We ran PBE0-D3(BJ) on gaseous AlCl2(OAc) and found that its Al-Cl bond length (central atom to ligand) is 2.082 Å, its Al-O bond length (central atom to ligand) is 1.872 Å, its q_IAO of the central Al is 1.20 e and its atoms-in-molecules (AIM) charge of the central Al atom is 2.47 e.